Calculated properties

- Cu2GeTe3 (Imm2), (010)-oriented surface, 12.6 Å thick film: HSE12s density of states N(E) averaged over approximately EF ± 0.2 eV 0.062 states/eV per atom
- MgGa12 (Im-3), (001) surface, 11.6 Å film: PBEsol density of states N(E) averaged over approximately EF ± 0.2 eV 0.426 states/eV per atom
- Ru3Rh (Imm2), (100)-oriented surface, 5.4 Å thick film: HSE06 density of states N(E) averaged over approximately EF ± 0.2 eV 0.891 states/eV per atom
- IrPdGe2 (Pmn2_1): r²SCAN+SOC density of states N(E) averaged over approximately EF ± 0.2 eV 0.166 states/eV per atom
- Ba2ScO4 (I4/mmm): PBEsol density of states N(E) averaged over approximately EF ± 0.2 eV 1.111 states/eV per atom
- Ni3AuZn2 (P4/mmm), (110)-oriented surface, 7.9 Å thick film: vdW-DF-cx density of states N(E) averaged over approximately EF ± 0.2 eV 0.525 states/eV per atom
- Ba4Sr2Ca3 (C2/m): HSE06 density of states N(E) averaged over approximately EF ± 0.2 eV 1.316 states/eV per atom
- Ni2In3 (P-3m1), (11-20)-oriented surface, 8.7 Å thick film: r²SCAN+rVV10 density of states N(E) averaged over approximately EF ± 0.2 eV 0.456 states/eV per atom
- Hf2AsP (R3m), (11-20)-oriented surface, 7.3 Å thick film: mBEEF density of states N(E) averaged over approximately EF ± 0.2 eV 0.424 states/eV per atom
- Mo3CoNi2Si3 (Imm2), (010)-oriented surface, 4.0 Å thick film: HSE06 density of states N(E) averaged over approximately EF ± 0.2 eV 0.358 states/eV per atom
- Ru4FeIr4 (I4/mmm), (110)-oriented surface, 11.3 Å thick film: HSE06 density of states N(E) averaged over approximately EF ± 0.2 eV 0.639 states/eV per atom, DOS spin polarization near EF -8.27 %, maximum atom-resolved spin moment 3.524 μB
- Au2Cu3 (R-3m), (0001) surface, 3.6 Å film: HSE06 (remark: doubtful: the k-mesh, or the interpolation on it, may be too coarse) density of states N(E) averaged over approximately EF ± 0.2 eV 0.414 states/eV per atom